{"compound": "an N vacancy near the interface of amorphous Al2O3 on amorphous Si3N4", "system": "3.1 Å into the amorphous Si3N4 from interface 2, at a site bonded to 3 Si", "method": "TASK", "remark": "one site in one model; shallow levels aren't counted", "thermodynamically stable charge state with EF at the valence band maximum of amorphous Si₃N₄ [e]": 1, "stable charge state at the CBM of amorphous Si₃N₄ [e]": -1}
{"compound": "an N vacancy near the interface of SiO2 on Si3N4 (model 2)", "system": "1.2 Å into the amorphous Si3N4 from interface 2, at a site bonded to 3 Si", "method": "TASK", "remark": "one site in one model; shallow levels aren't counted; the defect moves or rebonds away from this site", "thermodynamically stable charge state with EF at the valence band maximum of amorphous Si₃N₄ [e]": 1, "stable charge state at the CBM of amorphous Si₃N₄ [e]": -1}